Relaxed structures from a DFT study of Te on Ge's site at the 90° Shockley partial in Ge (Fd-3m)

They can include metastable forms and reference structures, such as a clean host or a free molecule. Learned potentials proposed many of the starting structures, and made any amorphous part.

The defect in the dipole's cell (Ge575Te), relaxed in r2SCAN:
576
Lattice="19.6782 -19.7375 0.0104 21.9969 19.7375 -0.0297 0 0 16.0607" pbc="T T T"
Ge 20.507 -16.854 0.01
Ge 22.787 -16.015 0.011
Ge 15.732 -13.567 0.007
Ge 22.695 -13.558 0.008
Ge 18.051 -12.737 0.01
Ge 24.973 -12.691 0.007
Ge 11.002 -10.307 0.011
Ge 18.02 -10.271 0.008
Ge 24.946 -10.249 0.005
Ge 20.342 -9.45 0.008
Ge 20.373 -6.99 0.011
Ge 27.267 -6.994 0.001
Ge 15.73 -6.163 0.002
Ge 22.696 -6.162 0.009
Ge 29.571 -6.197 0.026
Ge 8.612 -6.146 0.005
Ge 29.589 -3.757 0.031
Ge 15.834 -3.692 0.004
Ge 22.801 -3.704 0.015
Ge 3.831 -2.877 0.015
Ge 18.207 -2.883 0.005
Ge 25.124 -2.871 0.009
Ge 18.522 -0.431 0.012
Ge 25.409 -0.42 0.006
Ge 1.144 0.418 0.027
Ge 20.856 0.414 -0.002
Ge 28.139 2.792 -0.001
Ge 35.52 2.813 0.003
Ge 7.672 2.918 -0.006
Ge 21.149 2.867 0.006
Ge 14.356 3.017 0.017
Ge 30.566 3.556 0.031
Ge 23.495 3.699 0.006
Ge 37.823 3.706 -0.014
Ge 16.66 3.759 0.004
Ge 30.635 6.067 0.006
Ge 16.722 6.194 0.004
Ge 23.607 6.161 0.002
Ge 32.984 6.92 -0.017
Ge 19.026 7.004 -0.002
Ge 25.948 6.974 0.005
Ge 25.98 9.443 -0.004
Ge 19.048 9.452 -0.004
Ge 14.46 10.246 0.013
Ge 21.351 10.28 -0.01
Ge 28.314 10.255 0.001
Ge 14.44 12.677 0.043
Ge 21.317 12.737 -0.016
Ge 28.29 12.735 -0.011
Ge 23.621 13.564 -0.017
Ge 23.525 16.024 -0.02
Ge 18.899 16.831 -0.024
Ge 31.9 -3.02 0.14
Ge 3.504 -0.412 0.078
Ge 7.95 0.45 0.069
Ge 13.922 0.639 0.276
Ge 32.438 -0.696 0.731
Ge 11.603 0.648 1.306
Ge 34.781 -0.638 1.726
Ge 11.041 3.001 1.842
Ge 12.197 -6.085 1.941
Ge 12.233 -3.579 1.874
Ge 8.715 7.067 1.938
Ge 17.047 -16.854 2.011
Ge 19.341 -16.013 2.018
Ge 19.234 -13.556 2.014
Ge 26.123 -13.526 1.999
Ge 14.499 -12.799 2.013
Ge 21.537 -12.731 2.014
Ge 14.498 -10.302 2.007
Ge 21.502 -10.274 2.012
Ge 28.375 -10.25 1.984
Ge 16.837 -9.466 2.018
Ge 30.69 -9.5 2.003
Ge 9.835 -9.44 2.019
Ge 23.804 -9.438 2.014
Ge 30.682 -7.083 2.011
Ge 16.873 -6.986 2.022
Ge 23.831 -6.987 2.015
Ge 9.843 -6.929 2.008
Ge 19.217 -6.173 2.02
Ge 26.14 -6.166 2.008
Ge 5.035 -3.689 2.029
Ge 19.322 -3.706 2.028
Ge 26.227 -3.713 2.014
Ge 35.225 -3.027 1.997
Ge 21.668 -2.876 2.02
Ge 28.536 -2.903 2.048
Ge 7.357 -2.827 2.04
Ge 14.678 -2.819 1.989
Ge 21.921 -0.418 2.028
Ge 28.716 -0.433 1.983
Ge 17.49 0.417 2.042
Ge 24.268 0.417 1.999
Ge 39.391 0.422 1.973
Ge 4.264 2.887 2.012
Ge 17.717 2.873 2.016
Ge 24.632 2.865 2.017
Ge 34.162 3.525 1.992
Ge 20.037 3.703 2.015
Ge 27.021 3.665 2.016
Ge 6.508 3.769 1.98
Ge 13.27 3.896 1.998
Ge 34.153 6.047 1.987
Ge 27.113 6.138 2.012
Ge 20.144 6.16 2.007
Ge 13.298 6.301 2.009
Ge 29.48 6.918 2.029
Ge 15.61 7.026 2.01
Ge 22.463 6.994 2.006
Ge 29.504 9.423 2.008
Ge 15.615 9.453 2.016
Ge 22.499 9.455 2.001
Ge 17.906 10.275 2.003
Ge 24.82 10.281 2
Ge 17.87 12.719 1.997
Ge 24.796 12.747 1.995
Ge 20.157 13.552 1.993
Ge 27.116 13.58 1.996
Ge 20.058 16.001 1.981
Ge 22.335 16.846 1.984
Ge 22.033 19.309 1.993
Ge 32.974 -6.302 2.088
Ge 32.967 -3.882 2.135
Ge 15.175 -0.387 2.086
Ge 4.674 0.436 2.086
Ge 31.693 2.748 2.092
Ge 7.087 -0.355 2.195
Ge 31.021 0.354 2.39
Ge 11.742 -0.358 3.61
Ge 35.803 0.354 3.79
Ge 11.132 -2.766 3.91
Ge 38.204 -0.44 3.916
Ge 9.885 3.853 3.863
Ge 9.871 6.276 3.922
Ge 20.513 -16.85 4.025
Ge 22.791 -16.009 4.028
Ge 15.727 -13.583 4.014
Ge 22.689 -13.559 4.022
Ge 18.048 -12.75 4.019
Ge 24.976 -12.728 4.017
Ge 11.004 -10.304 4.022
Ge 18.02 -10.283 4.02
Ge 24.937 -10.285 4.017
Ge 20.342 -9.461 4.02
Ge 27.229 -9.467 4
Ge 13.332 -9.431 4.005
Ge 20.375 -6.999 4.022
Ge 27.23 -7.041 4.012
Ge 13.349 -6.926 3.984
Ge 29.539 -6.31 4.012
Ge 22.694 -6.167 4.022
Ge 8.682 -6.057 4.027
Ge 15.711 -6.133 4.028
Ge 29.559 -3.905 4.022
Ge 36.344 -3.78 4.028
Ge 15.785 -3.651 4.038
Ge 22.795 -3.71 4.022
Ge 8.671 -3.535 4.021
Ge 3.802 -2.888 4.026
Ge 18.178 -2.867 4.036
Ge 25.115 -2.884 4.019
Ge 3.48 -0.423 4.033
Ge 25.328 -0.426 4.017
Ge 1.155 0.425 4.005
Ge 27.646 0.378 3.995
Ge 28.145 2.812 4.048
Ge 35.493 2.82 3.963
Ge 14.292 2.906 3.984
Ge 21.15 2.872 4.026
Ge 7.62 3.016 4.014
Ge 16.607 3.701 4.018
Ge 23.496 3.707 4.019
Ge 37.812 3.686 3.979
Ge 16.701 6.152 4.014
Ge 23.612 6.173 4.015
Ge 32.992 6.923 4.003
Ge 19.008 6.979 4.014
Ge 25.955 6.993 4.011
Ge 12.16 7.066 4.015
Ge 19.038 9.431 4.007
Ge 12.154 9.483 4.02
Ge 25.996 9.468 4.007
Ge 14.47 10.228 4.031
Ge 21.341 10.267 4.01
Ge 28.337 10.297 4.005
Ge 21.31 12.724 4.002
Ge 28.337 12.793 3.999
Ge 16.725 13.515 4.013
Ge 23.611 13.553 4.001
Ge 23.506 16.01 3.992
Ge 18.91 16.844 3.986
Ge 31.794 -3.019 4.143
Ge 18.477 -0.412 4.102
Ge 14.036 0.444 4.067
Ge 20.836 0.419 4.061
Ge 30.593 3.575 4.125
Ge 30.637 6.08 4.068
Ge 14.459 12.647 4.056
Ge 8.051 0.628 4.299
Ge 31.215 -0.667 4.663
Ge 10.36 0.639 5.343
Ge 28.921 -0.645 5.791
Ge 34.942 -0.453 5.896
Ge 39.359 0.41 5.933
Ge 10.92 2.981 5.872
Ge 17.021 -16.865 6.022
Ge 19.322 -16.028 6.031
Ge 19.223 -13.568 6.031
Ge 26.121 -13.511 6.039
Ge 14.554 -12.741 6.021
Ge 21.528 -12.742 6.031
Ge 14.527 -10.262 6.01
Ge 21.491 -10.285 6.031
Ge 28.383 -10.26 6.002
Ge 23.794 -9.458 6.024
Ge 30.684 -9.467 6.035
Ge 9.835 -9.444 6.031
Ge 16.86 -9.447 6.025
Ge 16.89 -6.978 6.024
Ge 23.814 -7.01 6.029
Ge 30.68 -7.047 6.039
Ge 9.843 -6.938 6.031
Ge 19.232 -6.168 6.028
Ge 26.12 -6.205 6.021
Ge 12.192 -6.092 6.009
Ge 26.176 -3.768 6.028
Ge 5.017 -3.711 6.024
Ge 19.339 -3.707 6.03
Ge 12.221 -3.589 5.986
Ge 28.48 -3.025 6.007
Ge 21.685 -2.875 6.032
Ge 35.175 -2.926 6.003
Ge 7.318 -2.824 6.017
Ge 21.968 -0.421 6.05
Ge 24.296 0.426 6.038
Ge 4.269 2.9 6.026
Ge 17.7 2.869 6.035
Ge 24.623 2.878 6.032
Ge 13.23 3.741 6.001
Ge 20.03 3.697 6.032
Ge 26.995 3.691 6.029
Ge 34.317 3.667 6.007
Ge 6.518 3.792 6.042
Ge 34.232 6.143 6.003
Ge 13.265 6.186 6.009
Ge 20.14 6.159 6.026
Ge 27.102 6.161 6.025
Ge 8.73 7.045 5.957
Ge 15.578 6.97 6.022
Ge 22.463 6.986 6.024
Ge 29.455 6.971 6.036
Ge 15.603 9.403 6.027
Ge 22.497 9.448 6.018
Ge 29.493 9.457 6.021
Ge 17.898 10.242 6.016
Ge 24.818 10.27 6.017
Ge 17.876 12.686 6.007
Ge 24.788 12.735 6.009
Ge 20.154 13.553 6.006
Ge 27.107 13.561 6.007
Ge 20.065 16.011 5.998
Ge 22.345 16.852 6.001
Ge 22.045 19.319 5.976
Ge 32.984 -6.286 6.06
Ge 32.962 -3.866 6.09
Ge 14.633 -2.816 6.072
Ge 6.805 -0.385 6.127
Ge 4.503 0.433 6.064
Ge 17.314 0.426 6.114
Ge 31.992 2.805 6.097
Ge 14.889 -0.348 6.212
Ge 32.661 0.393 6.27
Ge 10.227 -0.39 7.622
Ge 10.851 -2.803 7.917
Ge 27.911 0.349 7.886
Ge 36.045 0.376 7.898
Ge 9.887 3.841 7.913
Ge 20.504 -16.855 8.041
Ge 22.785 -16.017 8.042
Ge 15.736 -13.565 8.036
Ge 22.694 -13.559 8.039
Ge 18.054 -12.736 8.041
Ge 24.973 -12.693 8.038
Ge 11.008 -10.296 8.04
Ge 18.022 -10.269 8.039
Ge 24.946 -10.251 8.036
Ge 13.345 -9.454 8.021
Ge 20.344 -9.45 8.039
Ge 27.248 -9.434 8.01
Ge 13.379 -6.966 8
Ge 20.375 -6.987 8.042
Ge 27.266 -6.994 8.028
Ge 15.734 -6.159 8.034
Ge 22.7 -6.163 8.04
Ge 29.576 -6.203 8.044
Ge 8.612 -6.145 8.037
Ge 29.611 -3.761 8.042
Ge 36.331 -3.794 7.99
Ge 8.528 -3.668 8.027
Ge 15.837 -3.69 8.037
Ge 22.802 -3.701 8.044
Ge 3.831 -2.877 8.047
Ge 18.211 -2.88 8.042
Ge 25.133 -2.877 8.035
Ge 25.495 -0.43 7.98
Ge 38.351 -0.437 7.976
Ge 28.194 2.818 7.994
Ge 35.533 2.814 8.008
Ge 7.67 2.918 8.025
Ge 21.151 2.868 8.042
Ge 30.608 3.607 8.021
Ge 23.497 3.699 8.045
Ge 37.832 3.707 8.015
Ge 16.657 3.761 8.039
Ge 30.645 6.105 8.021
Ge 16.72 6.196 8.037
Ge 23.607 6.161 8.036
Ge 9.862 6.263 7.967
Ge 33 6.936 8.008
Ge 12.16 7.039 8.012
Ge 19.023 7.006 8.032
Ge 25.949 6.974 8.038
Ge 25.98 9.444 8.029
Ge 12.154 9.461 8.02
Ge 19.047 9.454 8.03
Ge 14.468 10.218 8.03
Ge 21.35 10.283 8.024
Ge 28.313 10.259 8.035
Ge 14.456 12.638 8.036
Ge 21.316 12.74 8.017
Ge 28.289 12.738 8.022
Ge 16.726 13.505 8.002
Ge 23.62 13.567 8.017
Ge 23.525 16.026 8.013
Ge 18.903 16.833 8.001
Ge 31.926 -3.015 8.12
Ge 3.499 -0.413 8.108
Ge 18.53 -0.428 8.055
Ge 1.135 0.417 8.055
Ge 7.949 0.449 8.101
Ge 20.871 0.414 8.051
Ge 14.354 3.017 8.05
Ge 13.917 0.64 8.31
Ge 32.522 -0.655 8.487
Ge 11.6 0.649 9.339
Ge 34.786 -0.621 9.735
Ge 12.233 -3.579 9.906
Ge 11.039 3.002 9.873
Ge 17.046 -16.855 10.045
Ge 19.235 -13.556 10.046
Ge 26.122 -13.525 10.031
Ge 14.506 -12.796 10.043
Ge 21.537 -12.729 10.045
Ge 14.502 -10.299 10.038
Ge 21.504 -10.272 10.044
Ge 28.372 -10.248 10.017
Ge 16.842 -9.463 10.049
Ge 30.681 -9.488 10.04
Ge 23.808 -9.435 10.045
Ge 30.673 -7.065 10.048
Ge 23.837 -6.984 10.047
Ge 9.844 -6.93 10.04
Ge 26.147 -6.164 10.039
Ge 12.197 -6.085 9.972
Ge 26.231 -3.71 10.048
Ge 35.227 -3.015 10.016
Ge 14.678 -2.818 10.021
Ge 24.393 0.399 10.033
Ge 31.005 0.422 9.999
Ge 39.377 0.42 10.007
Ge 4.263 2.887 10.043
Ge 17.717 2.877 10.049
Ge 24.659 2.856 10.038
Ge 34.193 3.529 10.009
Ge 27.05 3.64 10.037
Ge 20.038 3.704 10.048
Ge 6.507 3.77 10.011
Ge 13.268 3.897 10.03
Ge 27.126 6.123 10.033
Ge 34.161 6.052 10.013
Ge 20.144 6.161 10.039
Ge 13.296 6.303 10.042
Ge 15.608 7.029 10.045
Ge 22.464 6.994 10.039
Ge 8.713 7.068 9.97
Ge 29.506 9.423 10.039
Ge 15.613 9.455 10.05
Ge 22.499 9.456 10.034
Ge 17.903 10.28 10.036
Ge 24.82 10.281 10.032
Ge 17.866 12.725 10.029
Ge 24.795 12.747 10.028
Ge 20.153 13.556 10.025
Ge 27.115 13.58 10.03
Ge 20.053 16.007 10.013
Ge 22.332 16.848 10.016
Ge 22.023 19.311 10.024
Ge 19.339 -16.013 10.05
Ge 9.838 -9.441 10.051
Ge 16.878 -6.983 10.054
Ge 32.992 -6.369 10.073
Ge 19.225 -6.169 10.053
Ge 33.008 -3.969 10.069
Ge 5.034 -3.688 10.061
Ge 19.336 -3.701 10.06
Ge 21.689 -2.873 10.057
Ge 28.548 -2.916 10.052
Ge 7.356 -2.827 10.072
Ge 28.722 -0.455 10.052
Ge 15.174 -0.387 10.117
Ge 22 -0.421 10.053
Ge 4.67 0.436 10.116
Ge 17.488 0.42 10.076
Ge 31.716 2.809 10.085
Ge 29.488 6.918 10.057
Ge 7.084 -0.355 10.226
Ge 11.739 -0.358 11.64
Ge 11.13 -2.767 11.94
Ge 35.788 0.339 11.859
Ge 9.885 3.856 11.893
Ge 15.726 -13.587 12.047
Ge 24.98 -12.719 12.049
Ge 24.944 -10.272 12.05
Ge 13.333 -9.433 12.036
Ge 27.237 -9.448 12.033
Ge 13.351 -6.927 12.015
Te 32.265 -0.672 12.039
Ge 38.2 -0.429 11.968
Ge 1.149 0.426 12.038
Ge 35.486 2.808 12.002
Ge 14.291 2.906 12.013
Ge 21.163 2.869 12.05
Ge 7.62 3.017 12.045
Ge 23.512 3.697 12.043
Ge 37.806 3.682 12.013
Ge 16.699 6.159 12.049
Ge 23.619 6.164 12.04
Ge 9.871 6.279 11.953
Ge 32.998 6.914 12.036
Ge 19.007 6.981 12.044
Ge 25.964 6.979 12.036
Ge 12.158 7.072 12.046
Ge 19.037 9.433 12.038
Ge 26 9.459 12.033
Ge 21.339 10.269 12.04
Ge 28.339 10.291 12.038
Ge 21.306 12.727 12.033
Ge 28.338 12.788 12.031
Ge 16.72 13.529 12.045
Ge 23.608 13.554 12.032
Ge 23.503 16.011 12.024
Ge 18.906 16.855 12.018
Ge 20.513 -16.848 12.058
Ge 22.792 -16.005 12.06
Ge 22.693 -13.553 12.054
Ge 18.047 -12.749 12.052
Ge 11.006 -10.31 12.054
Ge 18.023 -10.282 12.051
Ge 20.346 -9.457 12.052
Ge 20.385 -6.995 12.054
Ge 27.243 -7.015 12.051
Ge 22.707 -6.158 12.055
Ge 29.547 -6.245 12.056
Ge 8.682 -6.059 12.058
Ge 15.713 -6.133 12.058
Ge 29.509 -3.814 12.101
Ge 36.335 -3.762 12.059
Ge 15.789 -3.651 12.067
Ge 22.824 -3.701 12.058
Ge 8.67 -3.536 12.052
Ge 31.846 -3.26 12.096
Ge 3.799 -2.887 12.058
Ge 18.184 -2.866 12.065
Ge 25.153 -2.869 12.069
Ge 3.475 -0.422 12.064
Ge 18.497 -0.413 12.121
Ge 25.469 -0.421 12.076
Ge 14.033 0.444 12.096
Ge 20.867 0.414 12.074
Ge 28.156 2.794 12.081
Ge 30.578 3.56 12.139
Ge 16.604 3.706 12.05
Ge 30.647 6.07 12.094
Ge 12.152 9.492 12.052
Ge 14.468 10.238 12.066
Ge 14.455 12.659 12.089
Ge 27.847 0.336 12.193
Ge 8.051 0.629 12.329
Ge 10.359 0.64 13.373
Ge 10.92 2.982 13.901
Ge 14.519 -10.275 14.042
Ge 28.384 -10.254 14.033
Ge 12.191 -6.095 14.038
Ge 12.22 -3.591 14.015
Ge 35.188 -2.897 14.049
Ge 7.318 -2.824 14.047
Ge 34.878 -0.423 14.009
Ge 39.363 0.411 13.977
Ge 34.286 3.621 14.048
Ge 13.23 3.741 14.029
Ge 34.214 6.111 14.042
Ge 13.266 6.187 14.036
Ge 22.467 6.982 14.048
Ge 8.732 7.05 13.988
Ge 22.499 9.444 14.044
Ge 17.896 10.246 14.045
Ge 24.82 10.265 14.042
Ge 17.87 12.689 14.036
Ge 24.789 12.732 14.036
Ge 20.15 13.555 14.038
Ge 27.108 13.559 14.036
Ge 20.058 16.013 14.03
Ge 22.34 16.852 14.033
Ge 22.048 19.32 14.014
Ge 17.018 -16.864 14.057
Ge 19.321 -16.025 14.063
Ge 19.226 -13.564 14.062
Ge 26.123 -13.507 14.07
Ge 14.54 -12.759 14.054
Ge 21.531 -12.735 14.062
Ge 21.499 -10.276 14.062
Ge 9.835 -9.45 14.062
Ge 16.854 -9.454 14.055
Ge 30.683 -9.453 14.064
Ge 23.804 -9.44 14.056
Ge 16.889 -6.983 14.053
Ge 23.837 -6.986 14.063
Ge 30.673 -7.029 14.077
Ge 9.843 -6.943 14.061
Ge 32.98 -6.276 14.106
Ge 19.232 -6.17 14.057
Ge 26.146 -6.156 14.061
Ge 5.017 -3.712 14.053
Ge 19.344 -3.708 14.058
Ge 26.252 -3.708 14.078
Ge 21.692 -2.874 14.06
Ge 14.632 -2.818 14.1
Ge 28.538 -2.813 14.102
Ge 21.984 -0.421 14.067
Ge 29.245 -0.435 14.129
Ge 4.504 0.434 14.093
Ge 17.318 0.424 14.131
Ge 24.318 0.415 14.058
Ge 31.923 2.791 14.135
Ge 4.27 2.901 14.056
Ge 17.704 2.868 14.06
Ge 24.632 2.869 14.06
Ge 20.035 3.695 14.054
Ge 27.003 3.685 14.065
Ge 6.52 3.795 14.073
Ge 20.142 6.156 14.051
Ge 27.103 6.152 14.055
Ge 29.46 6.949 14.072
Ge 15.574 6.982 14.057
Ge 15.597 9.421 14.069
Ge 29.497 9.441 14.052
Ge 32.983 -3.85 14.165
Ge 6.805 -0.385 14.156
Ge 14.892 -0.349 14.235
Ge 32.499 0.371 14.528
Ge 10.228 -0.39 15.651
Ge 10.851 -2.804 15.946
Ge 27.772 0.34 15.948
Ge 9.888 3.842 15.942
Ge 27.247 -9.432 16.042
Ge 13.375 -6.971 16.029
Ge 36.326 -3.799 16.03
Ge 38.349 -0.439 16.015
Ge 36.046 0.381 15.975
Ge 9.864 6.264 15.996
Ge 12.162 7.038 16.037
Ge 12.157 9.46 16.043
Ge 16.724 13.504 16.036
Ge 13.339 -9.462 16.051
Ge 8.528 -3.669 16.056
